DFT results

1. trigonal TaSi2C3 (P3m1, No. 156), +2% uniaxial strain along [0001], other dimensions held: DFT-PBEsol computed bandgap 0.00 eV
2. rhombohedral Ga7NAs6 (R3, No. 146), on the lattice of Al7NAs6: DFT-PBEsol computed minimum direct band gap 0.277 eV
3. trigonal LaPtBiO6 (P312, No. 149): hybrid DFT (HSE06) average electron effective mass 0.82 m_e
4. hexagonal NbPdGe (P63/mmc, No. 194): DFT-PBEsol (remark: without LO-TO splitting) maximum zone-center phonon frequency (no LO-TO splitting) 249 cm⁻¹
5. Y2CuAl (P4/mmm): hybrid DFT (HSE06) elastic stiffness constant C13 49.40 GPa, elastic stiffness constant C33 110.4 GPa, elastic stiffness constant C44 50.97 GPa, Voigt-Reuss-Hill Poisson ratio ν_VRH 0.241, polycrystalline longitudinal sound velocity 4.963 km s⁻¹, aggregate shear-wave velocity VS 2.900 km s⁻¹
6. Ca3MgRh4N4 (I-42m): MS-B86bl N(E) within ~0.4 eV of EF 0.426 states/eV per atom, enthalpy of mixing ΔH_mix from the P42/mmc end members CaRhN and MgRhN 7.777 meV/atom
7. trigonal RbYTe2 (P-3m1, No. 164): SG4 (remark: without LO-TO splitting) maximum zone-center phonon frequency (no LO-TO splitting) 185 cm⁻¹
8. Zn4S2SeTe (R3m): Stillinger-Weber (force field) (remark: without LO-TO splitting) maximum zone-center phonon frequency (no LO-TO splitting) 446 cm⁻¹
9. tetragonal TiAgCu (I4mm, No. 107): WC total magnetic moment per atom 0.13 μB/atom
10. cubic ScZrRuPt (F-43m, No. 216), +1% biaxial strain in the (001) plane: DFT-PBEsol volume per atom 17.0 Å^3/atom
11. Nb2W2RuC5 (P3m1): DFT (r2SCAN) phonon-limited in-plane resistivity ρab at 300 K 23.58 micro-ohm cm, ρph(300 K) along c 434.6 micro-ohm cm, electron-phonon coupling constant λ 0.336, electronic mean free path at T = 300 K 5.313 nm
12. tetragonal MgTiIrPt (I-4m2, No. 119): DFT-PBEsol elastic stiffness constant C13 155.3 GPa, elastic stiffness constant C33 281.7 GPa, elastic stiffness constant C44 109.0 GPa, isotropically averaged Drude plasma energy 4.634 eV, intraband plasma frequency ωp (E ∥ ab) 1.569 eV, intraband plasma energy for polarisation parallel to the c axis 7.714 eV